Calculated properties

| crystal | symmetry | system | method | result |
|---|---|---|---|---|
| rock-salt CaS | Fm-3m | - | r2SCAN | mh* (harmonic average over directions) 0.531 mₑ |
| cubic cadmium fluoride | - | at the lattice parameters of CaF2 | LDA (VWN) | mh* (harmonic average over directions) 2.671 mₑ |
| trigonal HfSiC2 | P3m1 | +1.6% biaxial (0001) strain at constant perpendicular cell length | optB88-vdW | mh* (harmonic average over directions) 1.529 mₑ; total energy per atom referenced to zero strain 7.631 meV per atom; avg. in-plane stress (+ = tension) 5.532 GPa |
| orthorhombic AgAuS | Cmcm | - | PBEsol | mh* (harmonic average over directions) 0.118 mₑ; Hill shear modulus 13.20 GPa; modulus of elasticity (Hill average) 35.63 GPa; νH 0.350; aggregate compressional wave velocity VP 2.469 km s⁻¹ |